Computed values

With BEEF-vdW, we obtain for LaY2Fe4Ni5 in C2 (remark: doubtful: it includes the strain energy of another functional's geometry) a formation energy referenced to the R-3m phases of LaY2Ni9 and LaY2Fe9 of 19.48 meV atom⁻¹.